With r²SCAN, we obtain for SnHfSiGeO7 in P1, #1 (uniaxial strain ∥ [001]: -1.2%) a static relative permittivity of 20.5.
Calculations on B2AsN in P-4m2 with GFN1-xTB (tight binding) yield a volume per atom of 9.6 Å³/atom.
With PBEsol, we obtain for HfAgGa in P-6m2, #187 (at the lattice parameters of HfAgSi) a DOS near E_F (about ±0.2 eV) of 0.490 states/eV per atom, a mean Fermi speed of 5.112 10⁵ m/s, a direction-averaged Drude plasma frequency of 4.672 eV, a free-carrier plasma energy in the ab plane of 4.108 eV, a free-carrier plasma energy in the c direction of 5.633 eV and a ⟨ρλ⟩ (orientational average) of 12.80 10⁻¹⁶ Ω m².
Calculations on RbScSe2 in R-3m, #166 with PBEsol (remark: without LO-TO splitting) yield a maximum zone-center phonon frequency (no LO-TO splitting) of 270 1/cm.
With HSE06, we obtain for TlHgFCl2 in P2_1/m, #11 a calculated minimum direct energy gap of 3.620 eV.
Calculations on Hg3ZnTe4 in Amm2, #38 (at 4 GPa) with Stillinger-Weber (force field) (remark: without LO-TO splitting) yield a maximum zone-center phonon frequency (no LO-TO splitting) of 274 1/cm.
With r²SCAN, we obtain for BaHg2 in Imma, #74 (at the lattice parameters of BaIn2) (remark: doubtful; without LO-TO splitting) a maximum zone-center phonon frequency (no LO-TO splitting) of 102 1/cm.
Calculations on ScIn2GaN4 in P3m1, #156 with HSE06 yield a calculated minimum direct energy gap of 1.961 eV.
With PBEsol, we obtain for Sc3CoIn2 in P4/mmm a ΔH_f of -0.47 eV per atom.
Calculations on AsNO in I2_12_12_1, #24 with PBEsol (remark: without LO-TO splitting) yield a maximum zone-center phonon frequency (no LO-TO splitting) of 938 1/cm.
Calculations on Cd2Zn3S2Se3 in R3m, #160 ((11-20) biaxial strain, ε = -1%) with r²SCAN (remark: without LO-TO splitting) yield a maximum zone-center phonon frequency (no LO-TO splitting) of 330 1/cm.
Calculations on Rb2AuH5 in I4mm, #107 ((001) biaxial strain, ε = +2.4%) with HSE06 yield a lattice parameter a of 6.142 Å, a length of lattice vector c of 8.833 Å, a D_calc of 3.717 g/cm^3, a mean NN distance of 2.033 Å, a minimum first-shell distance around Rb of 3.077 Å and a maximum first-shell Rb–neighbour separation r_max of 3.190 Å.
With LDA, we obtain for In3GaSb4 in Amm2, #38 (remark: doubtful: it includes the strain energy of another functional's geometry) a ΔH_f of -0.07 eV per atom.
Calculations on Al2PSb in R3m, #160 ((0001) biaxial strain, ε = +2.4%) with PET-OMat-S (machine-learned potential) yield a strain energy of 11.37 meV per atom and an average in-plane normal stress (+ tensile, − compressive) of 2.927 GPa.
Calculations on MgLu2HfO6 in R-3, #148 with PET-OMAD-S (machine-learned potential) yield a bulk modulus B_0 of 127 GPa.
Calculations on Na2AgPoF in P4/mmm, #123 with PBEsol+SOC (remark: doubtful: it includes the strain energy of another functional's geometry) yield an energy relative to the composition-weighted average of Na3PoF and Ag3PoF in their Pm-3m forms of -44.88 meV per atom.
With PBEsol, we obtain for In4AlN5 in Imm2, #44 (uniaxial strain ∥ [010]: -1.2%) a frequency of the lowest Γ-point optical mode (negative values denote imaginary frequencies) of 74.95 1/cm.
Calculations on Co2CdGe2 in C2/m, #12 with SG4 yield a calculated VBM–CBM gap of 0.00 eV.
Calculations on K5H3F2 in C2/m, #12 with HSE06 (remark: doubtful: it includes the strain energy of another functional's geometry) yield a ΔH_f of -1.25 eV per atom.
Calculations on Rb2MgHgF6 in Fm-3m with PET-MAD-S 1.6 (machine-learned potential) yield a longitudinal sound speed in the polycrystalline material of 4.269 km/s, a speed of sound (shear waves, polycrystal) of 2.107 km/s and an elastic Debye temperature θ_D of 281.0 K.
Calculations on Ba2ICl3 in Cm, #8 with DD-r2SCANH yield a calculated VBM–CBM gap of 6.65 eV.
With HSE06, we obtain for GaVO4 in C2/m, #12 a volume per atom of 11.4 Å³/atom.
With HSEsol, we obtain for CaCd3O4 in Pmmm, #47 an electron effective mass m* of 0.21 mₑ.
Calculations on Ti2Ni2InBi in I-42d with PBEsol yield an elastic Debye temperature θ_D of 346.9 K.